Computed values

C14 HfAl2 in P6_3/mmc, #194, neutral Hf_Al (site 1 of 2), supercell of 36 atoms, under aluminum-rich conditions / r²SCAN / ΔEf 3.49 eV
InGaAl2Se6 in R3, #146, neutral Vac_Se (site 1 of 2), 30-atom simulation cell, with respect to the elemental phases / LDA / ΔEf 2.14 eV
fcc iridium in Fm-3m, #225, neutral Vac_Ir, 27-atom simulation cell, with respect to the elemental phases / PBE (remark: doubtful) / ΔEf 2.13 eV; vs observed: Ir (Fm-3m): vacancy formation energy = 1.97 eV
Sn3Ge3N8 in R-3m, #166, neutral N_i, 28-atom simulation cell, with respect to the elemental phases / MACE-MPA-0 (machine-learned potential) / ΔEf 3.23 eV
WMo3S4Se4 in P3m1, neutral Se-on-Mo antisite (next to 6 S), 36-atom cell, from the pure elements / optB88-vdW (remark: doubtful: it includes the strain energy of another functional's geometry) / ΔEf 6.15 eV
Hf3SSe5 in P3m1, neutral Se-on-S antisite, 36-atom cell, from the pure elements / PBE+D3(BJ) / ΔEf 0.56 eV
α-boron in R-3m, #166, neutral B_i, 48-atom simulation cell, with respect to the elemental phases / optB88-vdW (remark: doubtful: it includes the strain energy of another functional's geometry) / ΔEf 5.26 eV
Hf3ZrN4 in I4/mmm, neutral C interstitial, 32-atom cell, from the pure elements / WC (remark: doubtful: it includes the strain energy of another functional's geometry) / ΔEf 4.06 eV
ZrTi2N3 in I4/mmm, #139, neutral Ti_Zr, 30-atom simulation cell, with respect to the elemental phases / PET-OMAD-S (machine-learned potential) / ΔEf -0.15 eV
GeSi3 in P3m1, #156, neutral Si_Ge, supercell of 36 atoms, under germanium-rich conditions / LDA (remark: doubtful: it includes the strain energy of another functional's geometry) / ΔEf -0.05 eV
Sn4GeSi7 in Pm, #6, neutral Vac_Sn (site 3 of 4), 24-atom simulation cell, with respect to the elemental phases / AM05 (remark: doubtful: it includes the strain energy of another functional's geometry) / ΔEf 2.39 eV
TaMoS3Se in P3m1, #156, neutral Vac_Mo, 24-atom simulation cell, with respect to the elemental phases / PBE+D3(BJ) / ΔEf 6.73 eV
Sn4SSe7 in Pm, #6, neutral S_Se (site 2 of 7), 24-atom simulation cell, with respect to the elemental phases / PET-OMat-S+D3(BJ) (machine-learned potential) / ΔEf -0.21 eV
tungsten diselenide, neutral W_Se in a sheet, supercell of 36 atoms, under tungsten-rich conditions / MACE-MPA-0 (machine-learned potential) / ΔEf 3.52 eV
InAlSb2 in P3m1, neutral In-on-Al antisite, 36-atom cell, from the pure elements / PET-OMat-S (machine-learned potential) / ΔEf 0.00 eV
TiNbC2 in R-3m, #166, neutral Vac_C, 28-atom simulation cell, with respect to the elemental phases / PBEsol / ΔEf 0.32 eV
NbSSe in P-6m2, #187, neutral Vac_Nb (next to 6 Se), 24-atom simulation cell, with respect to the elemental phases / PBE+D3(BJ) / ΔEf 4.31 eV
TaSiC2 in P6_3mc, #186, neutral Si_C (next to 1 Si and 3 Ta), 32-atom simulation cell, with respect to the elemental phases / r2SCAN+rVV10 (remark: doubtful: it includes the strain energy of another functional's geometry) / ΔEf 3.02 eV
wurtzite zinc telluride in P6_3mc, #186, neutral Vac_Zn, supercell of 36 atoms, under zinc-rich conditions / MACE-MPA-0 (machine-learned potential) / ΔEf 2.00 eV
ZrW2 in Fd-3m, neutral Zr-on-W antisite, 24-atom cell, W-rich / PBE / ΔEf 1.48 eV
SnSi2Ge3 in P3m1, neutral Si vacancy (site 2 of 2), 24-atom cell, from the pure elements / LDA (remark: doubtful: it includes the strain energy of another functional's geometry) / ΔEf 2.26 eV
LaAsTe in Pnma, #62, neutral Vac_As, 24-atom simulation cell, with respect to the elemental phases / PBE (remark: doubtful: it includes the strain energy of another functional's geometry) / ΔEf 1.46 eV
HfTiGe2Te8 in Cm, #8, neutral Vac_Ge (next to 3 Te and 1 Ti), 36-atom simulation cell, with respect to the elemental phases / vdW-DF-C09 (remark: doubtful: it includes the strain energy of another functional's geometry) / ΔEf 1.58 eV
Hf2ZrTiO8 in Cmmm, #65, neutral Vac_O (next to 2 Hf and 1 Zr), 24-atom simulation cell, with respect to the elemental phases / r²SCAN (remark: doubtful) / ΔEf 7.21 eV
W3GeSi5 in Fmm2, #42, neutral Vac_Si (next to 1 Ge, 4 Si and 5 W), 27-atom simulation cell, with respect to the elemental phases / PBEsol / ΔEf 2.69 eV
quaternary Heusler MnCoNiSn, neutral Sn_Co, 32-atom simulation cell, with respect to the elemental phases / PET-OMat-S (machine-learned potential) / ΔEf 2.57 eV
orthorhombic OsB2 in Pmmn, neutral B vacancy, 24-atom cell, B-rich / LDA (remark: doubtful: it includes the strain energy of another functional's geometry) / ΔEf 1.34 eV
alpha-titanium in P6_3/mmc, #194, neutral Vac_Ti, 36-atom simulation cell, with respect to the elemental phases / LDA (remark: doubtful: it includes the strain energy of another functional's geometry) / ΔEf 2.43 eV; vs observed: Ti (P63/mmc): vacancy formation energy = 1.27 eV
Ba3TaTi2O9 in P-3m1, #164, neutral Vac_O (next to 1 Ta and 1 Ti), 30-atom simulation cell, with respect to the elemental phases / MACE-MPA-0 (machine-learned potential) / ΔEf 6.31 eV
TiCo4Al in F-43m, neutral Al vacancy, 24-atom cell, from the pure elements / r²SCAN (remark: doubtful: the cells may be in different spin or electronic states, so their differences needn't come from the stated change) / ΔEf 0.32 eV
LaYNb2O8 in C2, neutral Nb interstitial, 24-atom cell, from the pure elements / PBE / ΔEf 2.83 eV
Sb4Se3Te3 in P-1, #2, neutral Vac_Sb (next to 2 Se and 4 Te), 30-atom simulation cell, with respect to the elemental phases / PBE+D4 (remark: doubtful: it includes the strain energy of another functional's geometry) / ΔEf 1.87 eV